{"compound": "Al3Cu2Ir", "space_group": "#42", "method": "PET-MAD-S 1.6 (machine-learned potential)", "cell volume per atom [A^3/atom]": 13.7}